DD-PBE0 on HSE06 geometries gives Si on Zr's site next to Sr on Zr's site in monoclinic ZrO2 [P21/c] (charge -1, spin 1/2, about C1 symmetry, nucleus: Zr with 7 O at 2.08 to 2.27 Å, 2.27 Å from the atom with the most spin) (remark: this charge is never the stable one; the isotropic part is numerically unsure by about 3 MHz; the isotropic part lacks core polarization) an isotropic hyperfine parameter a for zirconium-91 of 10.0 MHz.